MACE-MPA-0 (machine-learned potential) predicts that tetragonal PuIr2Si2 in P4/nmm ([110] axis strained uniaxially by +0.75%) (remark: not the ground state) has an energy relative to the unstrained cell of 0.313 meV/atom and a uniaxial stress, positive in tension of 0.773 GPa. PET-OMAD-S (machine-learned potential) predicts that tetragonal ScPt5In2 in I4/mmm (+0.75% equibiaxial strain in (001)) has an energy relative to the unstrained cell of 1.160 meV/atom and a mean in-plane stress, positive in tension of 1.374 GPa. GGA-PBEsol predicts that In4GaAlN6 in P3 (+4.5% shear strain between [11-20] and [1-100]) has an energy relative to the unstrained cell of 5.937 meV/atom and a shear stress of 3.060 GPa. PET-MAD-S 1.6 (machine-learned potential) gives Ge3Si3N8 in R3 (+3% uniaxial strain along [0001], other dimensions held) an energy relative to the unstrained cell of 13.68 meV/atom and a uniaxial stress, positive in tension of 13.96 GPa. GFN1-xTB (tight binding) gives Ti4AlN3 MAX phase (+2.4% equibiaxial strain in (0001)) an energy relative to the unstrained cell of 12.84 meV/atom and a mean in-plane stress, positive in tension of 7.873 GPa. MACE-MPA-0 (machine-learned potential) gives PdAu2In in P3m1 (-1.5% uniaxial strain along [11-20]) an energy relative to the unstrained cell of 0.230 meV/atom and a uniaxial stress, positive in tension of -0.283 GPa. Buckingham (force field) gives brookite (titanium dioxide) (strained +6.75% in shear between [010] and [001]) an energy relative to the unstrained cell of 23.71 meV/atom and a shear stress of 10.60 GPa. SevenNet-0 (machine-learned potential) gives monoclinic In2GaAs3 in C2/m (-1% equibiaxial strain in (001)) (remark: doubtful: this method may have relaxed the cell to another structure than the given one) an energy relative to the unstrained cell of 1.186 meV/atom and a mean in-plane stress, positive in tension of -0.840 GPa. PET-OMat-S (machine-learned potential) gives tetragonal ScPt5Sb in P4/mmm ([100] axis strained uniaxially by +1.2%) an energy relative to the unstrained cell of 1.124 meV/atom and a uniaxial stress, positive in tension of 1.701 GPa. r²SCAN predicts that monoclinic Ba2ZnAsBi in P21/m (-3% biaxial strain parallel to (010), zero out-of-plane strain) has an energy relative to the unstrained cell of 14.72 meV/atom and a mean in-plane stress, positive in tension of -2.182 GPa. r²SCAN predicts that orthorhombic Ti3HfC4 in Cmmm (-3% equibiaxial strain in (001)) (remark: doubtful) has an energy relative to the unstrained cell of 37.08 meV/atom. r2SCAN+D3(BJ) predicts that TaMoReSe6 in Cm (+1.5% shear strain between [001] and [010]) has an energy relative to the unstrained cell of 0.623 meV/atom and a shear stress of 0.637 GPa. PET-OMAD-S (machine-learned potential) predicts that tetragonal dimolybdenum boride in I4/mcm ([001] axis strained uniaxially by +0.5%) has an energy relative to the unstrained cell of 0.273 meV/atom and a uniaxial stress, positive in tension of 1.448 GPa. PET-MAD-S 1.6 (machine-learned potential) gives NaCl-type cadmium telluride (+1.5% equibiaxial strain in (111)) an energy relative to the unstrained cell of 3.464 meV/atom and a mean in-plane stress, positive in tension of 1.280 GPa. Stillinger-Weber (force field) predicts that orthorhombic Hg5STe4 in Imm2 (+3% equibiaxial strain in (010)) has an energy relative to the unstrained cell of 10.70 meV/atom and a mean in-plane stress, positive in tension of 1.791 GPa. r²SCAN gives cubic Cs2RbRhO6 in Fm-3m (-1% equibiaxial strain in (001)) an energy relative to the unstrained cell of 1.394 meV/atom and a mean in-plane stress, positive in tension of -1.028 GPa.